| crystal | space group | case | theory | ΔE vs. the undeformed cell [meV per atom] | σ (uniaxial, tension positive) [GPa] |
|---|---|---|---|---|---|
| Ca2BaP2 | P-3m1 | +3% uniaxial strain along [11-20] | r²SCAN | 4.672 | 1.624 |